DFT results

rVV10 run on SbBO3 in P-1, no. 2, 2D form, number of layers: 2 finished: valence band maximum below the vacuum level = 5.94 eV
PBEsol run on Eu2SiS4 in P21/m, no. 11, neutral Si on the S site (site 1 of 3), 28-atom supercell, elemental reference states finished: formation energy = 3.27 eV
r²SCAN run on AuAl in Pnma, no. 62 finished: a-axis length = 6.176 angstrom, unit-cell edge length b = 3.547 angstrom, unit-cell edge length c = 6.298 angstrom, mass per unit volume = 10.78 g cm⁻³, avg. NN distance r_NN = 2.592 angstrom, minimum interatomic distance = 2.592 angstrom; vs measured: AuAl (monoclinic B31, P21/m): density 10.7 g/cm³
HSE06 run on Co4CuSe8 in F-43m, (001) surface, 9.8 Å film finished: calculated band gap = 0.00 eV
HSE06 run on ordered Cd0.75Hg0.25S0.5Te0.5(11-20) surface in P3m1, no. 156, film thickness 10.9 Å finished: surface energy σ = 0.14 J m-2
r²SCAN run on YScInN3(100) surface in P4/nmm, no. 129, film thickness 8.3 Å finished: electron affinity χ = 3.56 eV
HSE06 run on ordered SrSi0.25Ge0.75F in Pm, no. 6 finished: mean interatomic distance between germanium and its 3 nearest neighbouring atoms = 2.548 angstrom, mean interatomic distance between silicon and its 3 nearest neighbouring atoms = 2.513 angstrom
EAM (force field) run on FeCo5(10-10) surface in P-3m1, no. 164, film thickness 13.6 Å (remark: doubtful: the cells may differ in a second way, such as a distortion that only some of them made, so their differences needn't come from the stated change) finished: surface energy σ = 2.17 J m-2
HSE06 run on GdBiO4 in P21/c, (001) surface, 7.7 Å film finished: electron affinity χ = 5.14 eV
LDA run on Ti2Sn2S5Se3 in Cm, neutral Sn-on-Se antisite (next to 2 Sn and 1 Ti), 24-atom cell finished: calculated HOMO-LUMO gap = 0.000 eV
MS-PBEl run on In5GaP4Sb2 in Cm, Al substituting for In (site 2 of 5), 1 in 15 (remark: doubtful: it includes the strain energy of another functional's geometry) finished: substitution energy E_sub = -0.61 eV
SOGGA11 run on Fe5Co3Pt8 in Pm, no. 6, neutral vacancy on the Pt sublattice (site 6 of 8), 32-atom supercell finished: average DOS within approximately ±0.4 eV of the Fermi level = 0.991 states/eV per atom, spin polarization near E_F = -45.33 %, total magnetic moment per cell = 45.27 Bohr magnetons, maximum local spin moment = 2.952 Bohr magnetons
LDA run on Ir2PbGe in Pmc21 finished: average volume per atom = 18.1 Å³ per atom
MACE-MPA-0 (machine-learned potential) run on B1 HfC, Re incorporated on the Hf sublattice, 1/16 substitution finished: substitution energy E_sub = 2.89 eV
r2SCAN+SOC run on Ca2RhPdN in P4/mmm, no. 123, neutral Ca on the Pd site, 40-atom supercell (remark: doubtful: the average over energy may be far from the value at the Fermi level itself, and can even change the other way) finished: average DOS within approximately ±0.4 eV of the Fermi level = 0.389 states/eV per atom
WC run on PdNi(001) surface in C2/m, no. 12, film thickness 17.3 Å finished: magnetization M = 0.53 μ_B/atom
PET-MAD-S 1.6 (machine-learned potential) run on CaIrB in C2/m, no. 12, Sr incorporated on the Ca sublattice, 1/12 substitution (remark: doubtful) finished: substitution energy E_sub = 0.19 eV
HSE06 run on Y3Cu2(110) surface in Cmmm, no. 65, film thickness 8.5 Å finished: vacuum work function = 3.05 eV
LDA run on Zr5Al3N in P63/mcm, P substituting for N, 1 in 4 finished: average DOS within approximately ±0.4 eV of the Fermi level = 0.760 states/eV per atom
HSE06 run on Ti5NbC2N4 in P3m1, neutral Ti vacancy (site 5 of 5), 48-atom cell finished: average DOS within approximately ±0.4 eV of the Fermi level = 0.236 states/eV per atom
PBEsol run on MoMn2Al in P4/mmm, no. 123 finished: softest optical mode frequency at q = 0 (negative if unstable) = 133.6 cm^-1
EAM (force field) run on FePt2Au in P4/mmm, no. 123 (remark: doubtful: it relaxed to a cell whose proportions differ from the given one's by over 8%) finished: incompressibility = 219 GPa
PBEsol run on Ti2VO6 in Pnnm finished: average volume per atom = 10.6 Å³ per atom
mBEEF run on BeP2 in C2/c, no. 15, Br incorporated on the P sublattice (site 2 of 5), 1/32 substitution (remark: doubtful: it includes the strain energy of another functional's geometry) finished: substitution energy E_sub = 2.37 eV